Computed values

r2SCAN+rVV10 on rescaled PBEsol geometries predicts that the step along [-12-10] (that of faces tilted towards (0001)) on the (10-11) surface of Ru [P6$_{3}$/mmc] ((20$\bar{2}$3) vicinal slab, no reconstruction, step height 1 layer, terrace width 10.8 Å, short first interlayer spacing on the terrace, second-lowest-energy step-edge termination (PBEsol), minimum coordination number 7 at Ru) (remark: this method missed its lab check; run without spin, though a magnetic state lies lower; depends on the convention for the terraces' area, here their perpendicular projection) has a formation energy per step-edge period of 477 meV and a step line energy of 176.6 meV/Å.
ωB97M-V//r2SCAN+rVV10 predicts that the reaction Hf* + F* + SiCl4(g) → HfCl* + SiFCl3(g) at a top Hf atom (originally bonded to already come out onto the surface, 6.3 Å from its site, and has 6 F) on fluorinated monoclinic HfO2(-111), with 18.3 F per nm² (in a rebuilt form of the surface, 1.31 nm² cell) (remark: not checked against measurements; the surface has many rebuilt forms, and lower ones may exist; the surface is metastable, as it has a lower form) has a ligand uptake energy (negative = exothermic) of -0.32 eV.